DFT results

Within rSCAN, orthorhombic YNi4Ga [Cmmm, No. 65] is found to have an electronic DOS in a window of about ±0.2 eV centered on the Fermi energy of 0.545 states/eV per atom.

Within r²SCAN, TiSe2 [P63mc] (-1.6% biaxial strain in the (0001) plane) is found to have an electronic DOS in a window of about ±0.2 eV centered on the Fermi energy of 0.278 states/eV per atom.